Simulation summary

Within PBE+U, orthorhombic LiCo2Ga3O8 in Pmna, No. 53 is found to have a formation energy of -1.95 eV per atom. Within MACE-MPA-0 (machine-learned potential), hexagonal Co5Pd3 in P-6m2, No. 187 is found to have a formation energy of 0.08 eV per atom. tetragonal Pb2RuNbO6 in P4/mcc, No. 124 was studied in DFT-r2SCAN (remark: doubtful: it includes the strain energy of another functional's geometry), where its formation energy equals -1.76 eV per atom. Within DFT-PBE, Lu2ScNi2 in P4/mbm is found to have a formation energy of -0.41 eV per atom. rhombohedral HfTaSi2 in R-3m, No. 166 was studied in PET-OMat-S (machine-learned potential), where its formation energy equals -0.32 eV per atom. Within DFT-PBEsol, rhombohedral W2Si3C5 in R3m, No. 160 is found to have a formation energy of 0.12 eV per atom. Within DFT-r2SCAN, monoclinic Ga2AlAs3 in Cm, No. 8 (remark: doubtful: it includes the strain energy of another functional's geometry) is found to have a formation energy of -0.51 eV per atom. orthorhombic Zr3Co2Si7 in Cmmm, No. 65 was studied in DFT-PBE, where its formation energy equals -0.64 eV per atom. Within DFT-PBEsol, rhombohedral Hf4WC5 in R-3m, No. 166 is found to have a formation energy of -0.83 eV per atom. Within SevenNet-l3i5 (machine-learned potential), Cd2MgS2Se in P3m1 is found to have a formation energy of -0.87 eV per atom. Within DFT (LDA), InB4Sb5 in R3m is found to have a formation energy of 0.40 eV per atom. Within SCAN, monoclinic Si5C4Ge in Cm, No. 8 (remark: doubtful: it includes the strain energy of another functional's geometry) is found to have a formation energy of 0.17 eV per atom.